First-principles data

Task: estimate the r²SCAN result for Ni$_{5}$PbGe (P4/mmm) (constrained to the Pt$_{5}$PbGe lattice).
Answer: bulk modulus B$_{0}$ 27 GPa

Q: What does MACE-MPA-0 (machine-learned potential) give for Ca2Ni3CuSiGe (P3m1)?
A: The bulk modulus B$_{0}$ is 74 GPa.

Q: What does PET-OMat-S (machine-learned potential) give for PbGe4SiN8 (I-4)?
A: The bulk modulus B$_{0}$ is 170 GPa.

Q: What does GGA-PBEsol give for GaAlP2 (C2/m)?
A: The bulk modulus B$_{0}$ is 78 GPa.